{"formula": "AlN(0001) with 3/4 ML of F (1 ML = one per top-layer Al atom)", "case": "surface Al atom (bonded to 3 N, and to N of the adsorbate; 1.6 Å below the adsorbate-free surface's top heavy atom) beside intact adsorbed SiMe3(NMe2), θ = 1.00 nm⁻²", "xc": "r²SCAN on r²SCAN+rVV10 geometries", "remark": "the slab has an unscreened polarization field; a bond of the surface opens", "ground-state Bader charge of Al [e]": 2.40, "QTAIM charge of Al in the presence of the core hole, including the hole's charge [e]": 2.59}